reduced-density amorphous InGaZnO₄ (ρ = 5.53 g cm⁻³), In atom (neighbours O at 2.03, 2.11, 2.12, 2.28 and 2.32 Å; nearest metal Ga at 2.98 Å; 2.58 Å from the defect) at an O vacancy (charge +2; the missing O was bonded to 2 In and 2 Zn; nearest metals In at 2.0 Å, Zn at 2.5 Å, In at 2.6 Å, Zn at 3.1 Å and Zn at 3.3 Å)
functional: r2SCAN meta-GGA
remark: not checked against measurements; a learned potential made the glass; includes a lasting rearrangement of the glass; without the cell's charged background, about 0.2 eV higher per unit of positive charge; with the core hole its sign may differ
initial-state contribution to the In 1s binding energy shift from the average over In atoms in the defect-free film: 0.69 eV
ΔEB(In 1s, initial state) with respect to the same site in the defect-free cell: 0.67 eV

amorphous InGaZnO_x (In/Ga/Zn molar ratio 5/1/6), In atom (bonded to 5 O; 2.60 Å from the defect) at interstitial H (charge -1; as a hydroxyl; nearest metals In at 2.6 Å, Zn at 2.6 Å, In at 2.7 Å, Zn at 2.7 Å and In at 2.8 Å)
functional: r2SCAN meta-GGA
remark: not checked against measurements; a learned potential made the glass; the structure isn't a minimum in HSE06; it may ionize in a larger cell; metals trap two of the electrons, and in HSE06 such forms are almost never as stable as charge +1; without the cell's charged background, about 0.2 eV higher per unit of positive charge; with the core hole its sign may differ
initial-state contribution to the In 1s binding energy shift from the average over In atoms in the defect-free film: -0.01 eV
ΔEB(In 1s, initial state) with respect to the same site in the defect-free cell: 0.25 eV

amorphous In-Ga oxide (In:Ga = 3:1), In atom (neighbours O at 2.12, 2.13, 2.27 and 2.34 Å; H at 1.69 Å; nearest metal In at 3.23 Å; 1.69 Å from the defect) at interstitial H (charge -1; as H on metal; nearest metals In at 1.7 Å, Ga at 2.3 Å, In at 3.0 Å, Ga at 3.2 Å and Ga at 3.2 Å)
functional: r2SCAN meta-GGA
remark: not checked against measurements; a learned potential made the glass; the structure isn't a minimum in HSE06; usually not the lowest form at this charge; includes a lasting rearrangement of the glass; without the cell's charged background, about 0.2 eV higher per unit of positive charge; with the core hole its sign may differ
initial-state contribution to the In 1s binding energy shift from the average over In atoms in the defect-free film: 0.22 eV
ΔEB(In 1s, initial state) with respect to the same site in the defect-free cell: -0.35 eV

amorphous InGaZnO_x (In/Ga/Zn molar ratio 3/1/2), In atom (bonded to 5 O; to 4 O without the defect; 3.71 Å from the defect) at an O vacancy holding one H (charge +1; as H on metal; the missing O was bonded to 3 In; nearest metals In at 2.0 Å, In at 2.3 Å, In at 2.5 Å, Zn at 3.6 Å and In at 3.7 Å)
functional: r2SCAN meta-GGA
remark: not checked against measurements; a learned potential made the glass; without the cell's charged background, about 0.2 eV higher per unit of positive charge; with the core hole its sign may differ
initial-state contribution to the In 1s binding energy shift from the average over In atoms in the defect-free film: -0.49 eV
ΔEB(In 1s, initial state) with respect to the same site in the defect-free cell: -0.57 eV

amorphous InGaZnO_x (In/Ga/Zn molar ratio 2/1/1), In atom (bonded to 5 O; to 4 O without the defect; 3.88 Å from the defect) at interstitial H (charge -1; as H on metal; nearest metals In at 1.8 Å, Zn at 1.9 Å, Zn at 1.9 Å, Zn at 2.3 Å and Ga at 3.2 Å)
functional: r2SCAN meta-GGA
remark: not checked against measurements; a learned potential made the glass; usually not the lowest form at this charge; without the cell's charged background, about 0.2 eV higher per unit of positive charge; with the core hole its sign may differ
initial-state contribution to the In 1s binding energy shift from the average over In atoms in the defect-free film: -0.18 eV
ΔEB(In 1s, initial state) with respect to the same site in the defect-free cell: -0.09 eV

amorphous InGaZnO_x (In/Ga/Zn molar ratio 3/1/1), In atom (bonded to 5 O; 3.62 Å from the defect) at an O vacancy holding one H (charge -1; as H on metal; the missing O was bonded to 3 In; nearest metals In at 1.8 Å, In at 2.0 Å, In at 2.5 Å, Zn at 2.6 Å and In at 3.6 Å)
functional: r2SCAN meta-GGA
remark: not checked against measurements; a learned potential made the glass; metals trap two of the electrons, and in HSE06 such forms are almost never as stable as charge +1; without the cell's charged background, about 0.2 eV higher per unit of positive charge; with the core hole its sign may differ
initial-state contribution to the In 1s binding energy shift from the average over In atoms in the defect-free film: 0.07 eV
ΔEB(In 1s, initial state) with respect to the same site in the defect-free cell: -0.09 eV

amorphous In-Ga-Zn oxide (In:Ga:Zn = 1:3:2), In atom (neighbours O at 2.12, 2.12, 2.14, 2.15, 2.17 and 2.36 Å; nearest metal Zn at 3.13 Å), defect-free, quenched sample 2
functional: r2SCAN meta-GGA
remark: not checked against measurements; a learned potential made the glass
initial-state contribution to the In 1s binding energy shift from the average over In atoms in the defect-free film: -0.45 eV

amorphous InGaZnO_x (In/Ga/Zn molar ratio 10/1/1), In atom (bonded to 5 O; 3.56 Å from the defect) at an O vacancy holding two H (charge 0; as two H on metals; the missing O was bonded to 2 In, 1 Ga and 1 Zn; nearest metals Ga at 2.2 Å, Zn at 2.2 Å, In at 2.2 Å, In at 2.3 Å and In at 3.6 Å)
functional: r2SCAN meta-GGA
remark: not checked against measurements; a learned potential made the glass; with the core hole its sign may differ
initial-state contribution to the In 1s binding energy shift from the average over In atoms in the defect-free film: 0.01 eV
ΔEB(In 1s, initial state) with respect to the same site in the defect-free cell: -0.15 eV